Within rev-vdW-DF2, the transfer of one hydrogen atom from H2O* to the surface, leaving OH*, on Ir(211) initially covered with 1.6 EtCp groups/nm² (slab area 1.82 × 10⁻¹⁴ cm² per cell) is found to have a O-H distance in the transition state (breaking bond) of 1.37 Å, a magnitude of the transition state's imaginary frequency (rigid slab) of 1115 cm-1, a net Bader charge on the adsorbate in the transition state of -0.20 e and a zero-point correction to the forward barrier of -0.18 eV.